Calculated properties

HISS run on In on As's site near the interface of Al2O3 on In-terminated InAs(001), 5.1 Å into the InAs from interface 1, the upper cation-terminated (001) face of InAs against Al2O3, at a site bonded to 4 In (remark: one site in one model; shallow levels aren't counted; a stable charge may be missing) finished: charge state with the lowest formation energy at every Fermi level in the InAs gap = -1 e